Calculated properties

Formula; System; Theory; Remark; Result
CH₃CH(CH₃)NCHCHNC(CH₂)CH₃ on Ni-terminated delta-Ni₂Si(100) (axes b < a < c); -; optB88-vdW//rev-vdW-DF2; the same calculation in rev-vdW-DF2 missed its lab check; "binding energy to the surface (negative if bound) -2.98 eV; formation energy referenced to gas-phase CH₄, NH₃ and H₂ 6.50 eV"
CH₃C adlayer on the Rh(111) surface; 1.01 nm² cell; rev-vdW-DF2; -; "Φ(θ = 8.9 nm⁻²) 3.32 eV; mean atoms-in-molecules (Bader) net charge per adsorbate at 8.9 per square nanometre -0.24 e; Φ(θ = 9.9 nm⁻²) 3.18 eV; mean atoms-in-molecules (Bader) net charge per adsorbate at 9.9 per square nanometre -0.25 e"
gas-phase reaction V(vinyl)4 → V(vinyl)3 + vinyl; -; a collision-limit estimate on ωB97M(2)//PBE0-D3(BJ); not checked against measurements; "upper-limit estimate of log10(k_∞ / s⁻¹) at T = 200 °C -5.1; upper-limit estimate of log10(k_∞ / s⁻¹) at T = 300 °C -0.9; upper-limit estimate of log10(k_∞ / s⁻¹) at T = 400 °C 2.1"
A15 Mo₃Ga; r2SCAN structure; PBEsol + Boltzmann transport with a constant mean free path; the same calculation in r2SCAN missed its lab check; "effective carrier density derived from the magnitude of the averaged Hall coefficient at 295 K 2.94 ×10²² cm⁻³; Hall mobility per nanometre of carrier mean free path (T = 295 K) 1.58 cm²/(V s)"